According to r²SCAN, tetragonal intermetallic Sc11Ga10 (space group I4/mmm) has a mean interband contribution to Im ε between 800 and 2500 nm of 43.1, an average C_abs/V of a small sphere in water (λ = 700–1350 nm) of 4.6 μm² per μm³ and an average C_abs/V of a small sphere in water (λ = 400–700 nm) of 22.0 μm² per μm³. According to r²SCAN+rVV10, orthorhombic Cd3SeS2 (space group Fdd2) has a crystal density of 5.09 g/cm3, an energy relative to competing phases of 5 meV atom⁻¹ and an E_coh of 2.90 eV/atom. According to r²SCAN, orthorhombic intermetallic TmMn6Al6(001) (space group Imm2) has a specific surface energy of 1.64 J m-2. At the HSE06 level, Zn2SiSe4 (space group I-4) shows a theoretical band gap of 2.82 eV.